First-principles data

Within SevenNet-0 (machine-learned potential), Li2Fe2PAs (space group P4mm) is found to have a lowest optical phonon at the zone centre (negative if imaginary) of 148.9 cm⁻¹. Within PBE, CdGeCS (space group Pmm2) is found to have a lowest optical phonon at the zone centre (negative if imaginary) of 94.93 cm⁻¹. Within PBEsol, tetragonal AgAlCl4 (space group P-42c) (remark: doubtful) is found to have a lowest optical phonon at the zone centre (negative if imaginary) of 23.06 cm⁻¹. orthorhombic FeMnPd2 (space group Pmmm) was studied in MACE-MPA-0 (machine-learned potential) (remark: not the ground state), where its lowest optical phonon at the zone centre (negative if imaginary) equals 107.8 cm⁻¹. Within r2SCAN, wolframite NiO4W (uniaxial strain ∥ [100]: +3%, transverse dimensions constant) (remark: not the ground state) is found to have a lowest optical phonon at the zone centre (negative if imaginary) of 90.53 cm⁻¹. monoclinic GeSi3Ti4 (space group P2/m) was studied in PET-OMat-S (machine-learned potential), where its lowest optical phonon at the zone centre (negative if imaginary) equals 80.51 cm⁻¹. Within PET-MAD-S 1.6 (machine-learned potential), CSnZr2 MAX phase (space group P6_3/mmc) is found to have a lowest optical phonon at the zone centre (negative if imaginary) of 49.21 cm⁻¹. orthorhombic BaCaHf2O6 (space group Pmm2) was studied in SevenNet-0 (machine-learned potential), where its lowest optical phonon at the zone centre (negative if imaginary) equals 73.57 cm⁻¹. hexagonal LiPd (space group P-6m2) ((10-10) in-plane biaxial strain of +3%) was studied in PET-OMAD-S (machine-learned potential), where its lowest optical phonon at the zone centre (negative if imaginary) equals 132.0 cm⁻¹. trigonal Al2Pb (space group P-3m1) was studied in EAM (force field), where its lowest optical phonon at the zone centre (negative if imaginary) equals 58.06 cm⁻¹. Within PBE, cubic O3SrTi is found to have a lowest optical phonon at the zone centre (negative if imaginary) of -135.5 cm⁻¹. Within SevenNet-l3i5 (machine-learned potential), Pt2Ni2Ga3Al3 (space group Pm) is found to have a lowest optical phonon at the zone centre (negative if imaginary) of 63.67 cm⁻¹. In2VCS (space group P-6m2) was studied in BLYP, where its lowest optical phonon at the zone centre (negative if imaginary) equals 37.53 cm⁻¹. HfTaC2 (space group P4/mmm) was studied in PBEsol, where its lowest optical phonon at the zone centre (negative if imaginary) equals 163.0 cm⁻¹. Within r2SCAN, monoclinic Cd2HgS2Se (space group Cm) is found to have a lowest optical phonon at the zone centre (negative if imaginary) of 28.99 cm⁻¹. Within PBEsol, trigonal C3NbTa2 (space group P-3m1) is found to have a lowest optical phonon at the zone centre (negative if imaginary) of 110.1 cm⁻¹. monoclinic InN2Sc (space group Cm) was studied in PET-OMat-S (machine-learned potential), where its lowest optical phonon at the zone centre (negative if imaginary) equals 88.60 cm⁻¹. tetragonal Al2Ru (space group I4/mmm) (at 8 GPa) was studied in MACE-MPA-0 (machine-learned potential), where its lowest optical phonon at the zone centre (negative if imaginary) equals 254.6 cm⁻¹. Si2GeSn (space group P-4m2) was studied in GFN1-xTB (tight binding), where its lowest optical phonon at the zone centre (negative if imaginary) equals 36.88 cm⁻¹. rhombohedral CaLa2O6Ti (space group R-3) was studied in PBE, where its lowest optical phonon at the zone centre (negative if imaginary) equals 47.38 cm⁻¹, its mean electronic relative permittivity equals 5.090, its long-wavelength refractive index (mean over directions) equals 2.256 and its birefringence (extraordinary less ordinary index) equals -0.040. Within LDA, a freestanding sheet of SbScSeTe2 is found to have a lowest optical phonon at the zone centre (negative if imaginary) of 54.96 cm⁻¹. SrHF (space group F-43m) was studied in PBE (remark: doubtful), where its lowest optical phonon at the zone centre (negative if imaginary) equals 201.9 cm⁻¹. Within MACE-MPA-0 (machine-learned potential), HfW2TiSi8 (space group Amm2) (remark: doubtful: it relaxed to a cell whose proportions differ from the given one's by over 8%) is found to have a lowest optical phonon at the zone centre (negative if imaginary) of 65.81 cm⁻¹. Within non-SCC DFTB+LJ (tight binding), a freestanding sheet of BN (under an in-plane biaxial strain of +0.75%) is found to have a lowest optical phonon at the zone centre (negative if imaginary) of 709.6 cm⁻¹. Within PBE, cubic CdF2 ((111) in-plane biaxial strain of -2%) is found to have a lowest optical phonon at the zone centre (negative if imaginary) of 176.8 cm⁻¹, a mean electronic relative permittivity of 2.812, a long-wavelength refractive index (mean over directions) of 1.677 and a birefringence (extraordinary less ordinary index) of -0.009. In the lab, unstrained CdF2 (fluorite, Fm-3m) shows an electronic permittivity of 2.4 and a refractive index of 1.576 (single crystal, at 589 nm). Within LDA, MoSSe (space group P-6m2) (+2% biaxial strain in the (0001) plane, other dimensions held) is found to have a lowest optical phonon at the zone centre (negative if imaginary) of 28.75 cm⁻¹. YSi2 (space group P6/mmm) was studied in PBEsol (remark: doubtful), where its lowest optical phonon at the zone centre (negative if imaginary) equals 139.0 cm⁻¹. Within SevenNet-l3i5 (machine-learned potential), α2-GaTi3 is found to have a lowest optical phonon at the zone centre (negative if imaginary) of 108.0 cm⁻¹. tetragonal BaEuHf2O6 (space group P4/mmm) was studied in PET-OMat-S (machine-learned potential), where its lowest optical phonon at the zone centre (negative if imaginary) equals -65.76 cm⁻¹. Within PBE+SOC, trigonal FLi2 (space group P-3m1) is found to have a lowest optical phonon at the zone centre (negative if imaginary) of 237.8 cm⁻¹. L12 FePd3 was studied in PBEsol, where its lowest optical phonon at the zone centre (negative if imaginary) equals 135.4 cm⁻¹. Within PET-OMAD-S (machine-learned potential), trigonal Al2In3N6Sc (space group P3m1) is found to have a lowest optical phonon at the zone centre (negative if imaginary) of 50.75 cm⁻¹.